Cu4P3Se4 (P-1)
functional: r2SCAN
hole effective mass m_h* at 27° from the (100) normal: 0.56 m_0
m_h* (31° from c*): 2.6 m_0
hole band mass in a direction inclined at 40° to [001]: 3.8 m_0